Computed values

V2P3O10 (P21/m), face: (0 1 1) | r2SCAN+rVV10 | minimum surface energy among terminations of the (011) plane: 0.85 J m-2
(10-13) Sr5Ta4O15 surface (P-3m1) | r2SCAN+rVV10 | E_surf: 1.3 J m-2